Calculated properties

Calculations on a neutral Te vacancy (3-fold site) in triclinic Sb4Se3Te3 (space group P-1, triclinic) (30 atoms/cell) with SCAN yield a theoretical widest gap near the Fermi level of 0.495 eV and a theoretical gap between filled and empty levels of 0.495 eV. As measured, undoped Sb2Se1.5Te1.5 (alloy) has an optical gap of 0.09 eV (optical properties). With HSE06@PBE, we obtain for LiCl (space group Immm) (under -2% of biaxial strain in the (110) plane) a theoretical widest gap near the Fermi level of 7.894 eV and a theoretical gap between filled and empty levels of 7.894 eV. Experiment gives unstrained LiCl (rock salt, Fm-3m) a band gap of 9.4 eV (mostly low-temperature values). Calculations on rhombohedral Al3B2P2As3 (space group R3m, rhombohedral) with HSE06 yield a theoretical widest gap near the Fermi level of 1.329 eV and a theoretical gap between filled and empty levels of 1.329 eV. With HSE06, we obtain for monoclinic SiCO4 (space group P2_1, monoclinic) a theoretical widest gap near the Fermi level of 8.438 eV and a theoretical gap between filled and empty levels of 8.438 eV. With HSE06@PBE, we obtain for a neutral Cd-on-Hg antisite in CdHgZnS3 (space group P3m1) (24-atom cell) a theoretical widest gap near the Fermi level of 1.561 eV and a theoretical gap between filled and empty levels of 1.561 eV. With HSE06@PBE, we obtain for tetragonal Sr2MgWO6 a theoretical widest gap near the Fermi level of 4.938 eV and a theoretical gap between filled and empty levels of 4.938 eV. As measured, Sr2MgWO6 (I4/m) has an optical gap of 3.6 eV (onset of absorption, approximate). With r2SCAN, we obtain for a Sb-on-Si substitution (site 2 of 2) in hexagonal SiGe (space group P6_3mc, hexagonal) (sublattice concentration 1/16) a theoretical widest gap near the Fermi level of 0.271 eV and a theoretical gap between filled and empty levels of 0.000 eV. In experiments on Si0.5Ge0.5 (alloy, amorphous), the optical gap is 1.43 eV (film, hydrogenated a-Si,Ge:H, about 50 at.% Ge, magnetron sputtered, Tauc plot). Calculations on a neutral S vacancy (next to 4 Cd) in trigonal Cd5HgS2Se4 (space group P3m1, trigonal) (36 atoms/cell) with PBE0@PBE yield a theoretical widest gap near the Fermi level of 1.446 eV and a theoretical gap between filled and empty levels of 1.446 eV. With HSE06@PBE, we obtain for a Zr-on-Pb substitution (site 2 of 2) in rhombohedral LiBiPb2O6 (space group R3, rhombohedral) (sublattice concentration 1/6) a theoretical widest gap near the Fermi level of 1.702 eV and a theoretical gap between filled and empty levels of 1.702 eV. Calculations on Zn9Te8Cl (space group Cm) (middle pair) with PBEsol yield a theoretical widest gap near the Fermi level of 0.998 eV and a theoretical gap between filled and empty levels of 0.000 eV. With LDA, we obtain for WMo3S4Se4 (space group Pm) a theoretical widest gap near the Fermi level of 0.714 eV and a theoretical gap between filled and empty levels of 0.714 eV. Calculations on Br substituting for Se in a sheet of Sb2SeTe2 (under +0.75% of biaxial strain in its plane, 25% Br) with LAK (remark: doubtful: the moment doesn't fit the electron count, so bands are partly filled on this k-mesh) yield a theoretical widest gap near the Fermi level of 0.849 eV and a theoretical gap between filled and empty levels of 0.000 eV. Calculations on CdSnO3 (space group R32) with BLYP yield a theoretical widest gap near the Fermi level of 0.679 eV and a theoretical gap between filled and empty levels of 0.679 eV. When CdSnO3 (perovskite) is measured, the band gap is 3.0 eV. With PBE, we obtain for a Zn-on-Al substitution in triclinic Cu2InAlO4 (space group P-1, triclinic) (sublattice concentration 1/4) a theoretical widest gap near the Fermi level of 0.982 eV and a theoretical gap between filled and empty levels of 0.000 eV. Calculations on rhombohedral CdSnF6 (space group R-3, rhombohedral) with PBE0@PBE yield a theoretical widest gap near the Fermi level of 6.737 eV and a theoretical gap between filled and empty levels of 6.737 eV. Calculations on cubic K2TaNbO6 (space group Fm-3m, cubic) with PBE0@PBE yield a theoretical widest gap near the Fermi level of 4.262 eV and a theoretical gap between filled and empty levels of 4.262 eV. Experiment gives KTa0.5Nb0.5O3 (alloy) a band gap of 3.6 eV.